First-principles data

C13H16N4O3 [P-1] by r²SCAN with spin–orbit coupling -> valence-band spin splitting Δ_v 0.00 meV, linear-in-k valence-band spin-splitting parameter 0.00 eV Å, conduction-band spin splitting 0.00 meV, conduction-band spin-splitting coefficient α 0.00 eV Å
K3(S2O7)(HSO4) [P21/c] by hybrid DFT (HSE06) -> calculated smallest valence-to-conduction band separation at the same k-point 7.33 eV, calculated fundamental gap including spin–orbit effects 7.33 eV